Calculated properties

At the DFT (r2SCAN) level, Y$_2$TiNi$_3$ (R$\bar{3}$m, No. 166) shows a magnetic moment of 0.0 μB per atom.
At the DFT (r2SCAN) level, Sr$_3$CdO$_4$ (R$\bar{3}$c, No. 167) shows a magnetic moment of 0.0 μB per atom.